DFT results

## C-type InP3O9 (Cc)
r2SCAN results
oxygen 2p occupation number per atom: 5.0
normalized first moment of the occupied O 2p projected density of states about the VBM: -2.72 eV